Calculated properties

PBEsol run on Ti2Co3CuGa2 (P4/nmm) (remark: the magnetic order is undecided) finished: largest atomic moment = 0.61 μB, magnetisation = 0.08 T, size of the spin polarisation at Fermi level = 10 %
HSE06 run on TiTcO4 (I41md) finished: largest atomic moment = 1.68 μB, magnetisation = 0.00 T, lead of parallel spins over the best other order = -73 meV per magnetic atom
r2SCAN run on BaSc2Sn3 (I4/mmm) (remark: the magnetic order is undecided) finished: largest atomic moment = 0.31 μB, magnetisation = 0.00 T, size of the spin polarisation at Fermi level = 0.00 %, lead of parallel spins over the best other order = -2 meV per magnetic atom
r2SCAN run on Au2IrO3 (Pm) (remark: the magnetic order is undecided) finished: largest atomic moment = 0.32 μB, size of the spin polarisation at Fermi level = 0.00 %, lead of parallel spins over the best other order = 0.0 meV per magnetic atom